Computed values

When the Ru3Pt5(110) surface (P4/mmm) (slab thickness = 9.6 Å) is calculated with LDA (remark: doubtful: it includes the strain energy of another functional's geometry), the surface energy per unit area is 3.02 J m-2.

When the Rh2AgSn2(101) surface (P4/mbm) (slab thickness = 11.4 Å) is calculated with PBEsol, the surface energy per unit area is 1.39 J m-2.

When the K2AgNiBr6(10-10) surface (R-3) (slab thickness = 6.3 Å) is calculated with mBEEF (remark: doubtful: it includes the strain energy of another functional's geometry), the surface energy per unit area is 0.10 J m-2.

When the LiRuO3(100) surface (Pnma) (slab thickness = 10.3 Å) is calculated with MACE-MPA-0 (machine-learned potential), the surface energy per unit area is 0.92 J m-2.

When the (101) surface of V4MoIr5 (P4/mmm) (5.4 Å film) is calculated with PET-OMat-S (machine-learned potential), the surface energy per unit area is 2.73 J m-2.

We ran PBEsol on the BaAg5Ga2(010) surface (Immm) (slab thickness = 7.5 Å) and found that its surface energy per unit area is 0.84 J m-2.

When the YNiAl2(100) surface (Cmmm) (slab thickness = 10.4 Å) is calculated with PBEsol, the surface energy per unit area is 1.66 J m-2.

We ran SG4 on the Ge5S2Se2Te(010) surface (Cm) (slab thickness = 5.9 Å) (remark: doubtful: it includes the strain energy of another functional's geometry) and found that its surface energy per unit area is 0.40 J m-2.

When the Zr2TiIr2In3(010) surface (Amm2) (slab thickness = 19.3 Å) is calculated with r²SCAN+SOC (remark: doubtful: it includes the strain energy of another functional's geometry), the surface energy per unit area is 1.83 J m-2.

When the MgPt2Si2(010) surface (C2/m) (slab thickness = 10.3 Å) is calculated with WC (remark: doubtful: it includes the strain energy of another functional's geometry), the surface energy per unit area is 2.17 J m-2.

When the LaAu4AgGa2(11-20) surface (R-3m) (slab thickness = 8.9 Å) is calculated with r²SCAN, the surface energy per unit area is 0.89 J m-2.

When the ordered Mg0.8Zn0.2Y(101) surface (P4/mmm) (slab thickness = 10.8 Å) is calculated with HSE06 (remark: doubtful: it includes the strain energy of another functional's geometry), the surface energy per unit area is 1.10 J m-2.

When the (0001) surface of Cu3Si (P63/mmc) (8.1 Å film) is calculated with PBEsol, the surface energy per unit area is 1.30 J m-2.

When the Zr6Zn5In(001) surface (Immm) (slab thickness = 19.6 Å) is calculated with HSEsol (remark: doubtful: it includes the strain energy of another functional's geometry), the surface energy per unit area is 1.95 J m-2.

When the Ag4Al5(100) surface (P-1) (slab thickness = 8.1 Å) is calculated with MACE-MPA-0 (machine-learned potential), the surface energy per unit area is 0.83 J m-2.

We ran PBEsol on the (11-20) surface of BaCaIrGa (R3m) (8.6 Å film) and found that its surface energy per unit area is 0.69 J m-2.

When the SrCa2Mg2Ga2(11-20) surface (R-3m) (slab thickness = 9.7 Å) is calculated with PET-OMat-S (machine-learned potential), the surface energy per unit area is 0.64 J m-2.

When the Co3Ga2Al(110) surface (P4/mmm) (slab thickness = 4.0 Å) is calculated with r²SCAN+rVV10 (remark: doubtful: it includes the strain energy of another functional's geometry), the surface energy per unit area is 1.97 J m-2.

We ran BEEF-vdW on the MgGa3(111) surface (Pm-3m) (slab thickness = 11.9 Å) (remark: doubtful: it includes the strain energy of another functional's geometry) and found that its surface energy per unit area is 0.47 J m-2.

We ran r²SCAN+SOC on the (11-20) surface of LaRhGe (P63/mmc) (8.5 Å film) (remark: doubtful: it includes the strain energy of another functional's geometry) and found that its surface energy per unit area is 1.24 J m-2.

We ran PBEsol on the YIrSi3(100) surface (I4mm) (slab thickness = 8.3 Å) and found that its surface energy per unit area is 1.41 J m-2.

When the (001) surface of Rh2B (Pnnm) (7.9 Å film) is calculated with HISS+SOC (remark: doubtful: it includes the strain energy of another functional's geometry), the surface energy per unit area is 2.72 J m-2.

We ran HSE06 on the (0001) surface of Sc4Ir3 (R-3m) (14.6 Å film) (remark: doubtful: it includes the strain energy of another functional's geometry) and found that its surface energy per unit area is 1.13 J m-2.

We ran PBEsol on the Sc3Zn7Ga2(100) surface (C2/m) (slab thickness = 8.5 Å) and found that its surface energy per unit area is 1.19 J m-2.